1. GaAlNAs (space group P3m1), Zn substitutional on Al (Zn_Al), x_Zn = 11.1%: DFT-PBEsol density of states within about 0.4 eV of the Fermi level 0.110 states/eV per atom
2. ordered Sn₀.₃₇₅Si₀.₆₂₅ (space group Cm): PET-MAD-S 1.6 (machine-learned potential) volume 25 Å³ per atom
3. L12 Pd₃Fe (111) surface, 8.8 Å thick layer: DFT-PBE (remark: doubtful: it includes the strain energy of another functional's geometry) surface energy 1.4 J/m²
4. Si₃GeSn₂ (space group P3m1): DFT-PBE bulk modulus 59 GPa